PbCuDy [P6<sub>3</sub>mc]
functional: r2SCAN
average volume per atom: 22.2 Å³/atom

Pt<sub>7</sub>Ni<sub>3</sub>(310) surface [C2/m]
functional: r2SCAN
surface energy: 1.83 J/m^2